## 4H-SiC (space group P63mc), Ti on Si's site next to interstitial H, on the quasi-cubic site of Si, net spin 0 μB at charge +1 and 1 μB at charge 0
DD-r2SCAN results
remark: one charge is never the lowest (negative U); one vibration describes it poorly; from an extrapolated curve; such barriers missed their lab check, and real ones can be far lower
classical capture barrier from the configuration-coordinate curves (electron capture at charge +1): 0.51 eV

## hafnium oxide (space group Pca2_1, No. 29), point defect Sc_Hf, total magnetization (μB): 2 for q = +1, 1 for q = 0
r2SCAN meta-GGA results
remark: the same atoms are lower as another defect; one charge would lose its carrier to a band; from an extrapolated curve; such barriers missed their lab check, and real ones can be far lower
classical capture barrier from the configuration-coordinate curves (hole capture at charge 0): 0.22 eV
Marcus capture barrier (hole capture at charge 0): 0.23 eV

## β-Ga2O3 (space group C2/m), N on O's site next to a vacancy of Ga, on the Ga site with 4 O neighbours at a mean 1.84 Å and the O site with 3 Ga neighbours at a mean 1.91 Å, net spin 1 μB at charge +3 and 0 μB at charge +2, in a metastable form at charge +2
r2SCAN meta-GGA results
remark: one charge is never the lowest (negative U); the same atoms are lower as another defect; it has rearranged away from the named sites; the host also self-traps holes; from an extrapolated curve; such barriers missed their lab check, and real ones can be far lower
classical capture barrier from the configuration-coordinate curves (hole capture at charge +2): 0.46 eV
Marcus capture barrier (hole capture at charge +2): 0.32 eV

## wurtzite GaN (space group P63mc), K on Ga's site, net spin 0 μB at charge +2 and 1 μB at charge +1
HSE06 hybrid DFT results
remark: the spin is unsure; may be a broken-symmetry spin state; the carrier's state changes on the way, so the curve is extrapolated; the carrier changes its orbital on the way; from an extrapolated curve; such barriers missed their lab check, and real ones can be far lower
classical capture barrier from the configuration-coordinate curves (electron capture at charge +2): 2.27 eV

## w-aluminum nitride, point defect Li_Al, μ_tot(q = +1) = 3 μB, μ_tot(q = 0) = 2 μB, q = 0 in a metastable atomic configuration
HSE06 hybrid DFT results
remark: the spin is unsure; such barriers missed their lab check, and real ones can be far lower
classical capture barrier from the configuration-coordinate curves (hole capture at charge 0): 0.01 eV
Marcus capture barrier (hole capture at charge 0): 0.01 eV

## θ-alumina, point defect Vac_O, at the O site with 3 Al neighbors (average distance 1.83 Å), spin moment 0 μB in the +2 charge state and 1 μB in the +1 charge state
HISS results
remark: one charge is never the lowest (negative U); one vibration describes it poorly; such barriers missed their lab check, and real ones can be far lower
classical capture barrier from the configuration-coordinate curves (electron capture at charge +2): 0.61 eV
Marcus capture barrier (electron capture at charge +2): 0.10 eV
classical capture barrier from the configuration-coordinate curves (hole capture at charge +1): 0.70 eV
Marcus capture barrier (hole capture at charge +1): 0.35 eV

## diamond cubic Si (space group Fd-3m), Al on Si's site next to Zn on Si's site, net spin 1 μB at charge 0 and 0 μB at charge -1
HISS results
remark: such barriers missed their lab check, and real ones can be far lower
classical capture barrier from the configuration-coordinate curves (electron capture at charge 0): 1.23 eV

## rutile TiO2 (space group P42/mnm), vanadium (V, which isn't a vacancy) on Ti's site, net spin 0 μB at charge +1 and 1 μB at charge 0
HSE06 hybrid DFT results
remark: depends on the cell's size; the host also self-traps holes; such barriers missed their lab check, and real ones can be far lower
classical capture barrier from the configuration-coordinate curves (hole capture at charge 0): 0.10 eV
Marcus capture barrier (hole capture at charge 0): 0.03 eV